Simulation summary

CuSnO2 [P4mm] | PBE+D3(BJ) (remark: doubtful) | DOS at E_F: 0.471 states/eV per atom
NbTi3Si2Ge2 [Pm], +3% biaxial strain in the (001) plane, other dimensions held | DFT-PBE | DOS at E_F: 0.674 states/eV per atom | strain energy: 21.88 meV per atom | average in-plane stress (tensile positive): 6.914 GPa
ordered Si0.5Ge0.5 [P6_3/mmc], at 4 GPa | DFT-r2SCAN | DOS at E_F: 0.326 states/eV per atom | H − H_ZB: 367.2 meV per atom
Cd3S2Se [P-3m1] | AM05 | DOS at E_F: 0.102 states/eV per atom
Au3PtZrLu [Cm] | revPBE | DOS at E_F: 0.364 states/eV per atom
NbHfMg2O6 [P4/mmm] | DFT-r2SCAN | DOS at E_F: 0.239 states/eV per atom
rhombohedral lithium nickel dioxide | DFT-PBE | DOS at E_F: 0.539 states/eV per atom | mean carrier speed at the Fermi energy: 1.865 10⁵ m/s | spin polarization near the Fermi level: 100 % | maximum local spin moment: 0.801 μ_B
InBi (indium monobismuthide) [R-3m] | DFT-PBEsol | DOS at E_F: 0.563 states/eV per atom | mean carrier speed at the Fermi energy: 12.11 10⁵ m/s | energy difference ΔE with respect to the F-43m phase: 0.58 meV per atom